{"compound": "HfPdIn₂", "space_group": "P4/mmm", "system": "In_Pd⁰ center, 32-atom supercell", "method": "WC", "density of states within about 0.4 eV of the Fermi level [states/eV per atom]": 0.402}
{"compound": "RuH", "space_group": "Fm-3m", "system": "Ti substituting for Ru, 1 in 16", "method": "GGA-PBEsol", "density of states within about 0.4 eV of the Fermi level [states/eV per atom]": 0.568}
{"compound": "HfRh₃Ge₂", "space_group": "P6₃/mmc", "method": "HSE", "density of states within about 0.4 eV of the Fermi level [states/eV per atom]": 0.216}
{"compound": "MgScIr₄Ga₂", "space_group": "P4/mmm", "system": "Va_Mg⁰ center, 32-atom supercell", "method": "optB88-vdW", "density of states within about 0.4 eV of the Fermi level [states/eV per atom]": 0.322}